First-principles data

According to harmonic transition-state theory on rev-vdW-DF2, the reaction acac* → CH3C(O)CHC(CH2)O* + H* on Rh(211) (acac: acetylacetonate) (remark: this method missed its lab check on barriers) has a log10 kf(200 °C) in s⁻¹ of 7.7, a log10 kf(300 °C) in s⁻¹ of 8.5, a log10 kf(400 °C) in s⁻¹ of 9.0 and a log10 of the site-normalized backward rate constant in s⁻¹ at unit coverages, 300 °C of 6.4.

According to ωB97M-V//ωB97X-D3(BJ), the gas-phase dissociation n-Si4H10⁺ → SiH3SiH2SiH2 + SiH3⁺ (parent molecule: tetrasilane) (remark: not checked against measurements) has an E_diss at 0 K of 2.44 eV.

At the DD-PBE0 on HSE06 geometries level, the V_O–Ge_Si center in α-quartz silica (charge +1, spin 1/2, about C1 symmetry, nucleus: Si with 4 O at 1.61 to 1.62 Å, 3.11 Å from the atom with the most spin) (remark: this charge is never the stable one) shows a spin density integrated over the atom's Voronoi cell of 0.008 electrons.

At the r²SCAN+rVV10 level, the 180° domain wall on (21-30) in wurtzite InN (an IDB* with a kink every 2½ cells, whose step moves those kinks, at +4% biaxial strain across the polar axis) (remark: not checked against measurements; one structure has almost no gap) shows a σDW of 194 mJ/m² and a domain-wall motion barrier per unit wall area of 78.8 mJ/m².

According to PBE0-D3(BJ), gaseous SF5 has a minimum S-F distance from the central atom to a ligand of 1.544 Å, a longest S–F distance from central atom to ligand of 1.605 Å, a q(S) of the central atom, IAO of 2.29 e and a Bader charge of the central S atom of 3.28 e.

At the r²SCAN+rVV10 level, the reaction C4H7O2* + H2 → nPrCOOH + H* at a full inhibitor layer of butanoic acid (bound by nPrCOOH + NH2* → C4H7O2* + NH3; 4.3 per nm²) on amorphous Si3N4 with 4.3 NH2 and 4.3 NH per nm² (1.16 nm² cell) (remark: one patch of a glass that a learned potential made; the slab has a lower form) shows a dTS(H–O) of the bond formed in the reaction of 1.27 Å, a dTS(H–Si) of the bond formed in the reaction of 1.74 Å, an interatomic H–H distance at the TS for a bond that breaks of 0.96 Å, a dTS(O–Si) of the bond cleaved in the reaction of 1.80 Å, a lower bound on the imaginary frequency of the transition state of 840 cm⁻¹ and a zero-point energy of the transition state less that of the separated reactants of 0.13 eV.

According to HSE06 hybrid DFT, interstitial-type H defect near the boundary of non-crystalline Al2O3 on non-crystalline In3GaZn2O8 (within amorphous In3GaZn2O8, 2.8 Å off interface 1, attached to 1 O in charge state q = +1, to 1 In and 1 Zn in charge state q = -1) (remark: one site in one model) has a net magnetic moment (spin only) in charge state -1 of 0.00 μ_B, a shortest bond distance from the H atom, to a neighbouring Zn, charge state -1 of 1.713 Å and a q_IAO(H), charge state -1 of -0.36 e.

At the RPBE//rev-vdW-DF2 level, surface decomposition of COH* to CO* + H* on the Si termination of Mo5Si3(110) shows a transition-state energy relative to the adsorbed reactant of 1.11 eV.

At the ωB97M-V//ωB97X-D3(BJ) level, gaseous SeMe(NHMe) (name: methyl(methylamido)selenium) (remark: not checked against measurements) shows a vertical IE of 8.47 eV and an adiabatic ionization energy of 7.52 eV.

According to r²SCAN+rVV10, butanal adsorbed on clean Ru(0001) (slab cell with a surface area of 1.01 nm²) has a shortest carbon–ruthenium distance, from the molecule to the surface of 2.16 Å, a shortest oxygen–ruthenium distance, from the molecule to the surface of 2.12 Å, a shortest hydrogen–ruthenium distance, from the molecule to the surface of 1.82 Å, a max. Δd/d0 of the molecule's C-O bonds on adsorption of 12 % and a sum of the Bader net atomic charges over the adsorbed molecule of -0.56 e.

According to a collision-limit estimate on r²SCAN-D4//PBE0-D3(BJ), the gas-phase reaction Si(NCO)(OMe)3 → Si(OMe)3 + NCO (remark: not checked against measurements) has an upper-limit estimate of log10(k∞ / s⁻¹) at T = 200 °C of -38.1, an upper-limit estimate of log10(k∞ / s⁻¹) at T = 300 °C of -28.3 and an upper-limit estimate of log10(k∞ / s⁻¹) at T = 400 °C of -21.3.

At the transition-state theory on HSE06-D3(BJ)//r²SCAN+rVV10 (no better than guessing on published processes) level, the initial uptake of bis(acetylacetonato)dioxomolybdenum with no inhibitor on amorphous MoO3 with 4.1 OH per nm² (a model of molybdenum's native oxide) versus amorphous Si3N4 with 4.3 NH2 and 4.3 NH per nm² (under 10 Pa of precursor) (remark: r2SCAN+rVV10 missed its lab check on sticking probabilities; first steps on ideal surfaces, not a film's selectivity; one patch of a glass that a learned potential made; the limits are for a further step that takes 1 s or no time; the slab has a lower form; this approach missed its lab check on selectivity; uptake on Si3N4 may be too low; uptake on oxidised Mo is rough) shows a lower limit of the base-10 logarithm of the rate of uptake on oxidised Mo relative to that on Si3N4 at 150 °C of -7.4, a lower limit of the base-10 logarithm of the rate of uptake on oxidised Mo relative to that on Si3N4 at 250 °C of -7.2, a lower limit of the base-10 logarithm of the rate of uptake on oxidised Mo relative to that on Si3N4 at 350 °C of -6.4, an upper estimate of the log10 relative uptake rate, surface-oxidized Mo versus Si3N4, at 150 °C of 0.0, an upper estimate of the log10 relative uptake rate, surface-oxidized Mo versus Si3N4, at 250 °C of 0.4 and an upper estimate of the log10 relative uptake rate, surface-oxidized Mo versus Si3N4, at 350 °C of -2.3.